## MgS (space group P3m1)
r²SCAN results
mean electron mass: 0.29 electron masses

## C2H6Se2 (space group P212121)
HSE06+D3(BJ) results
remark: doubtful
mean electron mass: 1.26 electron masses

## chalcopyrite CuAlTe2, -3% (001) biaxial strain
HSE06 results
remark: doubtful
mean electron mass: 0.36 electron masses

## CdHg2ZnS4 (space group P3m1)
r²SCAN results
mean electron mass: 0.09 electron masses

## C4H10 (space group P21/c), at 4 GPa
mTASK results
mean electron mass: 1.04 electron masses

## BaCu2O2 (space group I41/amd), +2% uniaxial strain along [100], other dimensions held
optB88-vdW results
mean electron mass: 0.32 electron masses

## InVO4 (space group I41/a)
SCAN+rVV10 results
mean electron mass: 1.14 electron masses

## N-Nb2O5 (space group C2/m), +3% biaxial strain in the (100) plane, other dimensions held
HISS results
mean electron mass: 0.74 electron masses
measured: Nb2O5 (α): electron mass 4 m_e (oxygen-deficient, n-type, Seebeck effect)

## Ag2SiS3 (space group P21/c), +2% (001) biaxial strain
r²SCAN results
mean electron mass: 0.26 electron masses

## GeO (space group I4/m)
rev-vdW-DF2 results
mean electron mass: 0.78 electron masses

## ScB2N3 (space group Amm2)
HLE16 results
mean electron mass: 1.14 electron masses

## CH3Br (space group P21/c)
HSE06+D3(BJ) results
mean electron mass: 1.31 electron masses